fcc Rh(100) surface with one Al adatom per surface cell, surface cell area 116 Å² by r2SCAN => mean Rh-Al bond length between added atoms and the substrate 2.43 Å